At the r2SCAN+rVV10 level, ZrIn31Sb32 (space group P-43m) (remark: the magnetic order is undecided) shows a site magnetic moment (max.) of 0.50 μB, a magnetic polarization J of 0.00 T and an abs((N_↑ − N_↓)/(N_↑ + N_↓)) at E_F of 0.00 %.

According to RPA, on RPBE's structures, the (001) MnGaSi surface (space group I4/mmm) has an adsorption energy of CO in the random phase approximation of -0.19 eV.